Simulation summary

crystal & space group & system & functional & remark & result & experimental value \\
\hline
GeSi$_{3}$O$_{8}$ & C2/m & lattice fixed to that of SnSi$_{3}$O$_{8}$ & PBE & - & electron effective mass 0.33 electron masses & - \\
Al$_{3}$As$_{2}$Sb & I$\bar{4}$m2 & - & PBE+D4 & - & formation energy -0.28 eV per atom & - \\
LiScO2 & P-6m2 & - & LDA & - & formation energy -3.23 eV per atom & - \\
Zn$_{4}$CBr$_{4}$ & I4/mmm & - & LDA & doubtful & density of states within about 0.2 eV of the Fermi level 0.065 states/eV per atom & - \\
Ta$_{2}$Nb$_{2}$CN$_{3}$ & Cm & - & r2SCAN & - & shortest distance from N to its first shell of neighbours 2.178 Å; longest distance from N to its first shell of neighbours 2.358 Å & - \\
ZrHfN$_{2}$ & P4/mmm & lattice fixed to that of ZrTiN$_{2}$ & PBEsol & - & bulk modulus 386 GPa & - \\
Al$_{3}$B$_{3}$N$_{4}$As$_{2}$ & P3m1 & lattice fixed to that of Al$_{3}$B$_{3}$N$_{4}$P$_{2}$ & PBE+D3(BJ) & - & mean distance to the nearest neighbour 1.868 Å; mean distance from the As site to its 3 nearest neighbours 2.346 Å & - \\
Ba$_{2}$SiNbS$_{6}$ & P$\bar{3}$m1 & - & AM05 & - & density of states within about 0.2 eV of the Fermi level 0.325 states/eV per atom & - \\
Ca$_{2}$NH (calcium nitride hydride) & P$\bar{3}$m1 & +1.5% shear, axes [11$\bar{2}$0] and [1$\bar{1}$00] & PW91 & without LO-TO splitting & highest zone-center phonon 757 cm⁻¹ & - \\
GaAl$_{2}$PAs$_{2}$ & I$\bar{4}$m2 & +2% (001) biaxial strain & PBE+D3(BJ) & - & lowest optical phonon at the zone centre (negative if imaginary) 80.78 cm⁻¹ & - \\
thortveitite (scandium disilicate) & - & - & HSE06 & - & calculated smallest direct gap 6.629 eV & - \\
alpha-Ti & P63/mmc & - & PBEsol & - & density of states within about 0.2 eV of the Fermi level 1.068 states/eV per atom; mean Fermi velocity 2.742 10⁵ m/s & - \\
cubic Heusler Mn3Ge & Fm-3m & - & PET-OMat-S (machine-learned potential) & - & formation energy -0.16 eV per atom & - \\
Mo3Cr3Si2 & R32 & +1.5% uniaxial strain along [0001] & CHGNet 0.3.0 (machine-learned potential) & - & volume 13.4 Å³ per atom & - \\
MoSTe & R3m & - & rev-vdW-DF2 & - & volume 21.5 Å³ per atom & - \\
wurtzite gallium phosphide & - & +2.4% strain applied along the [11$\bar{2}$0] axis & PBEsol & doubtful & electron effective mass 0.33 electron masses & unstrained GaP (zincblende, F-43m): electron mass 0.34 m_e \\
In$_{2}$AlAs$_{3}$ & Pm & -1.2% strain applied along the [100] axis & PBE & - & hole mass (harmonic mean over directions) 0.070 m_e & - \\
B1 sodium bromide & - & - & PW91 & - & calculated smallest direct gap 4.142 eV & band gap 7.5 eV (rock-salt, approximate) \\
Se (selenium) & P3$_{1}$21 & - & PBEsol+D3 & without LO-TO splitting & highest zone-center phonon 202 cm⁻¹ & Se (trigonal selenium, P3121): highest zone-centre phonon 237 cm⁻¹ (single crystal, A1, Raman) \\
Pb$_{2}$SnTiO$_{6}$ & P4/mmm & - & BLYP & - & calculated band gap 1.84 eV & - \\
Ti$_{2}$CN & R$\bar{3}$m & - & r²SCAN+rVV10 & - & volume 9.7 Å³ per atom & - \\
CaMgCd$_{2}$Cl$_{8}$ & P2/m & +3.38% shear, axes [010] and [100] & HSE06@PBE & - & calculated smallest direct gap 5.122 eV & - \\
In$_{4}$Ga$_{3}$PAs$_{6}$ & R3m & -0.5% strain applied along the [0001] axis & PBE & - & energy relative to the unstrained cell 0.218 meV/atom; uniaxial stress, positive in tension -0.474 GPa & - \\
TaWMo$_{2}$C$_{4}$ & P$\bar{6}$m2 & +3% strain along the [1$\bar{1}$00] axis, no transverse cell relaxation & PBEsol & - & mean distance to the nearest neighbour 2.108 Å; shortest distance from Mo to its first shell of neighbours 2.106 Å; longest distance from Mo to its first shell of neighbours 2.166 Å & - \\
β-SbO2 & C2/c & - & LAK & - & formation energy -1.67 eV per atom & Sb2O4 (phase not stated): formation enthalpy -213 kcal/mol (298 K) \\
B33 ZrNi & Cmcm & at 5 GPa & LDA & - & density of states within about 0.2 eV of the Fermi level 0.701 states/eV per atom; mean Fermi velocity 3.221 10⁵ m/s & - \\
ZnSiN$_{2}$ (zinc silicon nitride) & R$\bar{3}$m & - & optB88-vdW & without LO-TO splitting & highest zone-center phonon 701 cm⁻¹ & - \\
LaYAl$_{2}$O$_{6}$ & Fm$\bar{3}$m & - & PBEsol & - & calculated smallest direct gap 3.048 eV & - \\
InGaP$_{2}$ & P4/mmm & - & r2SCAN & doubtful & mean Fermi velocity 10.16 10⁵ m/s & - \\
Ge$_{5}$Si$_{3}$ & P3m1 & - & PET-MAD-S 1.6 (machine-learned potential) & without LO-TO splitting & highest zone-center phonon 475 cm⁻¹ & - \\
ZrTiS3Se & P3m1 & +2% uniaxial strain along [11-20] & r²SCAN+D3(BJ) & - & lattice constant a 3.583 Å; lattice constant c 11.62 Å; density 3.993 g/cm³; mean distance to the nearest neighbour 2.510 Å; shortest distance from S to its first shell of neighbours 2.448 Å; longest distance from S to its first shell of neighbours 2.538 Å & - \\
Zr$_{3}$SiO$_{8}$ & P2/m & lattice fixed to that of Sn$_{3}$SiO$_{8}$ & r2SCAN & - & electron effective mass 0.73 electron masses & - \\